Calculations on cubic CuLaYZn [#216] with SOGGA yield an elastic stiffness constant C44 of 34.73 GPa, a Poisson's ratio from the Hill-averaged bulk and shear moduli of 0.304, an aggregate compressional wave velocity V_P of 3.881 km s⁻¹, a polycrystalline transverse sound velocity of 2.058 km s⁻¹ and a Debye temperature Θ_D from the average sound velocity of 242.5 K.
Calculations on Sr2MnSnO6 [I4/m] (+2.4% biaxial strain in the (001) plane) with PET-OMat-S (machine-learned potential) yield a strain-induced change in total energy of 11.31 meV atom⁻¹ and an avg. in-plane stress (+ = tension) of 5.731 GPa.
Calculations on monoclinic CdCuS3Sc [#8] with SevenNet-l3i5 (machine-learned potential) yield a Voigt–Reuss–Hill shear modulus of 14.13 GPa, a VRH Young's modulus of 39.28 GPa, a Poisson's ratio from the Hill-averaged bulk and shear moduli of 0.390, an aggregate compressional wave velocity V_P of 4.523 km s⁻¹, a polycrystalline transverse sound velocity of 1.924 km s⁻¹ and a Debye temperature Θ_D from the average sound velocity of 227.7 K.
With mBEEF, we obtain for orthorhombic N4Nb2TiV [#25] a cell volume per atom of 9.8 Å³/atom.